DFT results

With r²SCAN with HSE06 band edges, we obtain for Nb vacancy in BiNbO4 (P-1) (site 2i at 0.26 0.67 0.18, in the growth that favours it most) (remark: further charges may be stable) a formation energy with Fermi level at valence band top (charge -1) of 6.42 eV, a formation energy with Fermi level at valence band top (charge -2) of 8.08 eV, a formation energy with Fermi level at valence band top (charge -3) of 10.06 eV and a formation energy with Fermi level at valence band top (charge -5) of 11.97 eV.